crystal, space group, system, functional, remark, result
RuFe2Al3, P4/mmm, -, hybrid DFT (HSE06), -, calculated band gap 0.00 eV
W2Sn2S7Se, Cm, "neutral vacancy on the sulfur sublattice (V_S) (site 5 of 5), 36 atoms per supercell, pure elements as reference", DFT (r2SCAN), -, defect formation energy 1.43 eV
CdHgS2 (100), P-4m2, 6.2 Å thick layer, hybrid DFT (HSE06), -, mean distance to the nearest neighbour 2.491 Å; distance between the film's outermost nuclei 4.452 Å; shortest distance between two atoms 2.459 Å
BaAuIn3 (100), I4mm, 9.5 Å thick layer, v2-sregTM, -, work function 3.50 eV
Ru2FeAl, P4/mmm, "neutral Fe-on-Al antisite, 32-atom cell, from the pure elements", r2SCAN+rVV10, -, defect formation energy 1.69 eV
In3Ga4P4As3, R3m, "neutral Ga vacancy (next to 4 As), 42-atom cell", hybrid DFT (HSE06), doubtful, net spin moment of the cell 0.500 μB; largest spin moment on one atom 0.067 μB
Sr2MgIr4Ge3, P-4m2, "neutral helium interstitial (He_i), 30 atoms per supercell, pure elements as reference", DFT-PBEsol, -, defect formation energy 2.07 eV
La2Ag2SiSn, P3m1, -, DFT-PBEsol, without LO-TO splitting, top optical phonon 235 cm-1